- Ti5PtZn2 (space group C2/m, #12), substitutional indium on the zinc site (In_Zn), 1 in 8: DFT-PBEsol DOS within ~0.4 eV of EF 1.183 states/eV per atom
- Ca5Ir3O12 (space group P-62m, #189), substitutional hafnium on the iridium site (Hf_Ir), 1 in 6: DFT-PBEsol DOS within ~0.4 eV of EF 0.548 states/eV per atom
- ZrMoZn4 (space group F-43m, #216), neutral zirconium-on-zinc antisite (Zr_Zn), 24-atom cell: DFT (LDA) (remark: doubtful: the average over energy may be far from the value at the Fermi level itself, and can even change the other way) DOS within ~0.4 eV of EF 0.586 states/eV per atom
- Sr3Pd4Bi2Sb2 (space group P-3m1, #164), substitutional tin on the antimony site (Sn_Sb), 16.7% Sn: optB88-vdW DOS within ~0.4 eV of EF 0.418 states/eV per atom
- PrY3Cu8P8 (space group I4mm, #107): DFT-r2SCAN DOS within ~0.4 eV of EF 0.276 states/eV per atom, spin polarization around the Fermi energy 25.19 %, largest single-site spin moment (m_max) 2.056 μB
- V5Se4 (space group I4/m, #87), substitutional cobalt on the vanadium site (Co_V) (12-fold site), 1 in 15: vdW-DF2 DOS within ~0.4 eV of EF 0.838 states/eV per atom
- double perovskite NaLa2IrO6, neutral lithium interstitial (Li_i), 40-atom cell: DFT-PBEsol DOS within ~0.4 eV of EF 0.448 states/eV per atom, spin polarization around the Fermi energy -56.67 %, net magnetic moment of the simulation cell (spin only) 6.996 μB, largest single-site spin moment (m_max) 0.872 μB
- La6Rh2CoPt (space group R3, #146), substitutional silver on the rhodium site (Ag_Rh) (next to 1 Co and 6 La), 1 in 8: DFT-HSE06 DOS within ~0.4 eV of EF 0.608 states/eV per atom
- Hf3ZrNb2N6 (space group P-6m2, #187), neutral hafnium monovacancy (V_Hf) (site 1 of 2), 48-atom cell: DFT-r2SCAN DOS within ~0.4 eV of EF 0.268 states/eV per atom
- PdAu3In3Sn3 (space group P3m1, #156): DFT-r2SCAN (remark: doubtful) DOS within ~0.4 eV of EF 0.309 states/eV per atom
- ScHCl (space group R-3m, #166): HSE06+D3(BJ) DOS within ~0.4 eV of EF 0.189 states/eV per atom
- A15 Ti3Au, substitutional nickel on the gold site (Ni_Au), 25% Ni: DFT-PBEsol DOS within ~0.4 eV of EF 1.139 states/eV per atom
- Mo2Re2S5Te3 (space group Pm, #6): rVV10 DOS within ~0.4 eV of EF 0.448 states/eV per atom
- CaAu2Zn5 (space group Immm, #71), neutral carbon interstitial (C_i), 24-atom cell: DFT-r2SCAN DOS within ~0.4 eV of EF 0.322 states/eV per atom
- Ta2Mo3S5Se5 (space group P1, #1), substitutional bismuth on the molybdenum site (Bi_Mo) (next to 4 S and 2 Se), 1 in 6: MS-PBEl DOS within ~0.4 eV of EF 0.412 states/eV per atom
- ordered PtS0.25Se1.75 (space group P3m1, #156): vdW-DF-cx DOS within ~0.4 eV of EF 0.215 states/eV per atom
- TaW6Mo (space group P4/mmm, #123), substitutional hafnium on the tantalum site (Hf_Ta), 1 in 4: DFT-PBEsol DOS within ~0.4 eV of EF 0.420 states/eV per atom
- Ta2PdAl3 (space group P63/mmc, #194), neutral palladium-on-aluminum antisite (Pd_Al), 36-atom cell: HSEsol DOS within ~0.4 eV of EF 0.359 states/eV per atom
- Al2NP (space group P-4m2, #115), neutral copper interstitial (Cu_i), 32-atom cell: DFT-HSE06 DOS within ~0.4 eV of EF 0.063 states/eV per atom
- Ca2Mg3Y (space group P4/mmm, #123): AM05 DOS within ~0.4 eV of EF 0.948 states/eV per atom
- Zr2NbPt9 (space group P4/mmm, #123), neutral niobium-on-platinum antisite (Nb_Pt) (site 4 of 4), 24-atom cell: DFT-HSE06 (remark: doubtful: the average over energy may be far from the value at the Fermi level itself, and can even change the other way) DOS within ~0.4 eV of EF 0.290 states/eV per atom
- La2NiCu3Si4 (space group P-4m2), Zn substituting for Cu (site 1 of 3), 1 in 9: SOGGA11 DOS within ~0.4 eV of EF 0.364 states/eV per atom
- InAu7Ge2 (space group I4/mmm), Ni substituting for Au (4-fold site), 14.3% Ni: SOGGA DOS within ~0.4 eV of EF 0.405 states/eV per atom
- ordered Hf0.5Ti1.5Pd (space group P4mm, #99), neutral palladium monovacancy (V_Pd) (8-fold site), 24-atom cell: DFT-PBEsol DOS within ~0.4 eV of EF 0.848 states/eV per atom
- FeCo2Al8 (space group Immm, #71): MVS (remark: not the ground state) DOS within ~0.4 eV of EF 0.269 states/eV per atom, spin polarization around the Fermi energy -7.19 %, largest single-site spin moment (m_max) 1.830 μB
- LaZnAl2Si (space group I4mm, #107), neutral lanthanum-on-aluminum antisite (La_Al), 25-atom cell: M06-SX DOS within ~0.4 eV of EF 0.321 states/eV per atom
- Y3SnTe2 (space group Immm, #71): r²SCAN+SOC DOS within ~0.4 eV of EF 0.328 states/eV per atom
- TiGe2 (space group P6222, #180): HISS DOS within ~0.4 eV of EF 0.315 states/eV per atom
- Ti2Pt (space group I4/mmm, #139), substitutional silver on the platinum site (Ag_Pt), 1 in 9: DFT-HSE06 DOS within ~0.4 eV of EF 0.447 states/eV per atom
- Hf7ZrN6 (space group Pm), neutral N vacancy (site 5 of 6), 28-atom cell: DFT-PBEsol DOS within ~0.4 eV of EF 0.427 states/eV per atom
- TaNb3AsP3 (space group Cm, #8), substitutional antimony on the phosphorus site (Sb_P) (site 5 of 6), 1 in 12: DFT (LDA) DOS within ~0.4 eV of EF 0.281 states/eV per atom
- CrMn2AuN (space group P2, #3), substitutional arsenic on the gold site (As_Au), 1 in 6: DFT-PBEsol DOS within ~0.4 eV of EF 0.872 states/eV per atom, spin polarization around the Fermi energy 0.52 %, net magnetic moment of the simulation cell (spin only) 2.474 μB, largest single-site spin moment (m_max) 2.696 μB